r²SCAN+U gives FeIn(BO3)2 in R-3, No. 148 (absolute temperature 300 K) a κ_L along a in a single 100 nm grain of 9.0 W m⁻¹ K⁻¹, a lattice thermal conductivity along the b axis within a single 100 nm grain of 9.0 W m⁻¹ K⁻¹ and a lattice thermal conductivity κ_L of an individual 100 nm crystallite along the c axis of 6.3 W m⁻¹ K⁻¹.